Simulation summary

At the harmonic transition-state theory on RPBE//rev-vdW-DF2 level, (CH3)3CNH2* → (CH3)3CNH* + H* on Mo(321) shows a log10 k_fwd (s⁻¹) at 200 °C of 7.1, a log10 k_fwd (s⁻¹) at 300 °C of 8.2, a log10 k_fwd (s⁻¹) at 400 °C of 9.0, a 300 °C reverse rate constant per site at unit coverages, log10(k/s⁻¹) of -3.7 and a base-10 logarithm of the reactive sticking coefficient at 300 °C of -4.4.
According to harmonic transition-state theory on optB88-vdW//rev-vdW-DF2, the reaction CH3C(O)2CHC(CH2)O* + O* → CH3C(O)2CHC(CH)O* + OH* on the Ru(10-11) surface (remark: the same calculation in rev-vdW-DF2 missed its lab check on barriers; close to its periodic image, so may depend on the cell's size) has a 200 °C forward rate constant per site at unit coverages, log10(k/s⁻¹) of -3.7, a 300 °C forward rate constant per site at unit coverages, log10(k/s⁻¹) of -0.8, a 400 °C forward rate constant per site at unit coverages, log10(k/s⁻¹) of 1.2 and a 300 °C reverse rate constant per site at unit coverages, log10(k/s⁻¹) of 5.3.